First-principles data

[r2SCAN meta-GGA] low-density a-InGaZnO₄ model with ρ = 5.53 g·cm⁻³, Ga atom (bonded to 4 O; 3.42 Å from the defect) (the higher in coupling of 2 such) at interstitial H (charge +1; as a hydroxyl; nearest metals Ga at 2.3 Å, Zn at 2.6 Å, Zn at 2.7 Å, Ga at 2.9 Å and In at 3.1 Å) (remark: such values missed their lab check; a learned potential made the glass): quadrupole coupling C_Q of ⁷¹Ga = 22.3 MHz, field-gradient asymmetry η = 0.29